Simulation summary

* ZB InP, In self-interstitial, lowest-energy configuration for each charge state: DD-r2SCAN principal value of the isotropic elastic dipole tensor, P, for q = +1 and EF = E_VBM (positive = expansive) 14.0 eV